compound & symmetry & system & theory & remark & result \\
\hline
rearranged form of hydroxylated tetragonal SrTiO3(001), SrO-ended, with OH that bridge two Sr and lattice OH, after replacing 3.3 OH per nm² by Br & - & reaction OH(surface) + HBr(g) → Br(surface) + H2O(g), 1.21 nm² cell & rev-vdW-DF2//r2SCAN+rVV10 & not checked against measurements & ΔE$_{r}$ averaged over coverage from 0 to this value -0.95 eV; incremental reaction energy, averaged from 1.7 per nm² up to this coverage -0.82 eV \\
the reaction Ti(CH3CH(CH3)O)4* → Ti(CH3CH(CH3)O)3* + CH3CH(CH3)O* on Si-terminated C54-TiSi2(111) precovered with 7.7 CH3 per nm² & - & 1.82 nm² cell & r2SCAN+rVV10//rev-vdW-DF2 & the same calculation in rev-vdW-DF2 missed its lab check on clean surfaces' barriers; the surface itself rearranges; the layer rearranges into a higher form than its reference, and a lower one may exist; a lower path, on which other bonds change too, may exist; it binds differently on the clean surface & transition-state energy relative to that on the clean surface, both referenced to the gas phase 2.58 eV \\
HF adsorbed on Co/Si-terminated CoSi2(110) & - & - & optB88-vdW//rev-vdW-DF2 & the same calculation in rev-vdW-DF2 missed its lab check on binding energies & free energy of adsorption with harmonic vibrational contributions at 200 °C and 10 Pa 0.69 eV; free energy of adsorption with harmonic vibrational contributions at 300 °C and 10 Pa 0.87 eV; free energy of adsorption with harmonic vibrational contributions at 400 °C and 10 Pa 1.05 eV \\
RuAl & Pm-3m & randomly placed Ru atoms on Al sites, 11.8 per 100 lattice sites, or 24% of the Al sites, begun with parallel moments, atoms at rest, averaged over directions, two spin channels in parallel & r2SCAN + Kubo-Greenwood on PBEsol geometries & spin mixing could raise it; this functional tends to overestimate metals' moments & residual electrical resistivity 140 μΩ-cm; specific residual resistivity of the defects ρ$_{0}$/c 12 μΩ cm per % of sites \\
an N vacancy with added 2 F near the interface of HfO2 on GaN(0001) & - & 1.5 Å into the GaN from interface 1, the Ga face, (0001), of GaN against HfO2 & HSE & one site in one model; the defect moves or rebonds away from this site; includes a wider rearrangement of the stack; not checked against measurements & E$_{B}$ (positive = exothermic binding) from 2 atomic F, same charge +1 on both sides of the reaction 8.45 eV; energy to remove 2 F atoms to the free-atom limit, Fermi level at the top of the GaN valence band 5.10 eV; energy gained on binding 2 isolated fluorine atoms, Fermi level at mid-gap of GaN 8.31 eV; binding energy of 2 F atoms with respect to free atoms, positive for bound, Fermi level at the GaN conduction-band edge 8.45 eV \\
quartz-type GeO$_{2}$ & - & defect pair of nitrogen incorporated on the oxygen sublattice and nitrogen incorporated on the oxygen sublattice, charge +1, spin 1/2, about C1 symmetry, nucleus: Ge with 3 O at 1.72 to 1.75 Å and 1 N at 1.96 Å, 3.04 Å from the atom with the most spin & DD-PBE0 on HSE06 geometries & the isotropic part lacks core polarization & isotropic ⁷³Ge hyperfine constant 4.50 MHz; b(⁷³Ge) (hyperfine tensor with A∥ = a + 2b) -0.63 MHz \\
a-InGaZnO (In:Ga:Zn = 1:1:4) & - & O atom (neighbours Zn at 1.84 Å (which has 3 O), Zn at 1.96 Å (5 O), In at 2.13 Å (5 O)), melt-quench model no. 5, without defects, 1 eV smearing, energy calibration from the experimental ZnO peak position & LAK with a full core hole on r2SCAN geometries & not checked against measurements; a learned potential made the glass & σ$_{peak}$ (O K-edge absorption, 1st of 3 peaks) 1.06 Mb; X-ray absorption cross-section σ at the 2nd of 3 O K-edge peaks 0.67 Mb; σ$_{abs}$ at the 3rd of 3 O K-edge peaks 0.37 Mb \\
amorphous In-Ga-Zn oxide (In:Ga:Zn = 3:2:1) & - & In atom (with a share of the trapped electrons; neighbours O at 2.12, 2.18, 2.20 and 2.32 Å; nearest metal Ga at 2.68 Å; 2.12 Å from the defect) at an O vacancy (charge 0; the missing O was bonded to 2 In, 1 Ga and 1 Zn; nearest metals Ga at 1.5 Å, In at 2.1 Å, In at 2.6 Å, Zn at 2.9 Å and Zn at 3.0 Å) & LAK ΔSCF on r2SCAN geometries & not checked against measurements; a learned potential made the glass & In 3d core-level shift (CLS) from the mean In binding energy in the pristine film -0.42 eV \\
Si(110), with one H on each top Si atom, then modified (H replaced by F: 4.8 per nm²) & - & recoil ejection of F from the surface, kick along the outward normal to the F atom, which has 1 F-Si bond to the surface and lies 0.01 Å below the highest atom, 1.25 nm² cell at 0 K & HSE06 on r2SCAN geometries & the same calculation in r2SCAN missed its lab check on differences between elements' cohesive energies & unrelaxed removal energy of neutral F (all atoms fixed) 5.66 eV \\
germanium dangling bond with three silicon neighbors near the interface between SiO$_{2}$ and relaxed Si$_{0.75}$Ge$_{0.25}$(001) & - & 0.5 Å into the Si0.75Ge0.25 from interface 2, total charge 0, reaction: Ge• + HCl → Ge-Cl + H & RPBE & one path at one site in one model; the released atom ends up bonded, not free; not checked against measurements & forward reaction barrier 0.83 eV; reverse barrier 0.66 eV; E$_{FS}$ − E$_{IS}$ 0.18 eV \\
polar orthorhombic (Pca21) Hf$_{0.5}$Zr$_{0.5}$O$_{2}$ with Be on 3.12% of the cation sites and compensating vacancies on 1.56% of the O sites & - & (111) film, 0% biaxial strain, Zr$_{16}$Hf$_{15}$BeO$_{63}$ SQS cell, homogeneous polarization switching with polar and spacer layers interchanged & HSE06 on r2SCAN+rVV10 geometries & not checked against measurements & ΔE$_{sw}$ (switching barrier) 50.0 meV per formula unit \\
hydroxyl-covered monoclinic HfO$_{2}$($\bar{1}$11) with OH densities of 2.3 nm⁻² (terminal) and 2.3 nm⁻² (bridging) & - & Hf atom (in C8H19HfO3; bonded to 3 O, and to 2 O of the surface) of the adsorbed product of the step O-Hf(OtBu)3* + H2O → O-Hf(OH)(OtBu)2* + tBuOH (earlier: Hf(OtBu)4 binds at O-H and loses OtBu as tBuOH), θ = 0.76 nm⁻² & PBEsol ΔSCF on r2SCAN+rVV10 geometries & its lab check passed, but had no case like this; the product may have lower forms; less sure for a transition metal in a compound & ΔE$_{B}$(Hf 4f7/2) relative to the substrate line 0.05 eV \\
gaseous TaBr2 & - & name: tantalum dibromide & G0W0@ωB97X-D3(BJ)//ωB97X-D3(BJ) & not checked against measurements; a ground state's spin is unsure & BE of occupied level 1 (levels counted from the highest, degeneracies grouped) 8.0 eV; BE of occupied level 2 (levels counted from the highest, degeneracies grouped) 8.9 eV; BE of occupied level 3 (levels counted from the highest, degeneracies grouped) 11.2 eV; BE of occupied level 4 (levels counted from the highest, degeneracies grouped) 11.6 eV; BE of occupied level 5 (levels counted from the highest, degeneracies grouped) 11.6 eV; BE of occupied level 6 (levels counted from the highest, degeneracies grouped) 13.4 eV \\
amorphous In-Ga-Zn oxide (In:Ga:Zn = 2:1:1) & - & Zn atom (bonded to 5 O; 3.22 Å from the defect) at interstitial H (charge -1; as a hydroxyl; nearest metals Ga at 2.2 Å, Zn at 2.3 Å, In at 2.4 Å, In at 3.0 Å and In at 3.0 Å) & r²SCAN & not checked against measurements; a learned potential made the glass; it may ionize in a larger cell; metals trap two of the electrons, and in HSE06 such forms are almost never as stable as charge +1; without the cell's charged background, about 0.2 eV higher per unit of positive charge; with the core hole its sign may differ & initial-state Zn 1s core-level binding energy shift relative to the Zn average in the defect-free film -0.32 eV; defect-induced initial-state shift in the Zn 1s binding energy of the same atom 0.09 eV \\
cleavage of the Sn–O bond by aqueous F⁻ in the SnF$_{3}$-OSn(OH)$_{3}$ cluster model of SnO$_{2}$ & - & microsolvated by 3 extra waters, 1 mol/L etchant, metal binds the entering ligand first & ωB97M-V/C-PCM//B3LYP-D4 & this method missed its lab check; rough, as its top isn't a saddle; the metal has fewer neighbors than in many solids, so may react far more easily than its film; the metal may hold too few waters; ωB97M-V's barriers on metals are below measured ones; forms with a further bridge, which can be much lower, were left out & effective activation Gibbs energy at 25 °C (maximum rise above the lowest preceding minimum, reactants included) 88.6 kJ mol⁻¹; per-bond log10 TST rate (rate in s⁻¹) for 1 M etchant at T = 25 °C -2.7 \\
elementary reaction Hhfac* → hfac* + H* at the (100) face of rhodium & - & Hhfac: hexafluoroacetylacetone (enol), hfac: hexafluoroacetylacetonate & RPBE//rev-vdW-DF2 & not checked against measurements & ΔE$_{r}$ (each adsorbed species calculated separately) -0.02 eV \\